Simulation summary

At the DFT-r2SCAN level, an O atom (bonded to 2 Ga and 1 Zn; to 1 In, 2 Ga and 1 Zn without the defect; 2.93 Å from the defect) at an O vacancy (charge 0; the missing O was bonded to 2 In and 1 Zn; nearest metals In at 2.1 Å, In at 2.2 Å, Zn at 2.5 Å, Zn at 2.8 Å and Zn at 3.6 Å) in amorphous InGaZnO4 with a low mass density of 4.75 g cm⁻³ (remark: not checked against measurements; a learned potential made the glass; with the core hole its sign may differ) shows an initial-state O 1s binding-energy shift (relative to its element's mean in the defect-free film) of 0.03 eV and an initial-state O 1s binding-energy shift (relative to the same atom without the defect) of -0.62 eV.